Crystal; Space group; Functional; Result
Mn3IrSi; P213, cubic; PBE; "density 9.70 g/cm³; energy above competing phases 73 meV/atom; cohesive energy 5.00 eV/atom; states at Fermi level 0.81 per eV per atom"
RuB3; P-6m2; PBEsol; "density 6.82 g/cm³; states at Fermi level 0.55 per eV per atom"